DFT results

[r2SCAN] CaNi5In in #166: elastic constant (C11) = 200 GPa, elastic constant (C12) = 104 GPa, elastic constant (C13) = 76.1 GPa, elastic constant (C33) = 238 GPa, elastic constant (C44) = 53.5 GPa, elastic constant (C14) = -5.0 GPa
[r2SCAN+rVV10] C22H28CoN2O10 in #2: elastic constant (C45) = -1.8 GPa, elastic constant (C46) = -1.5 GPa, elastic constant (C56) = -0.5 GPa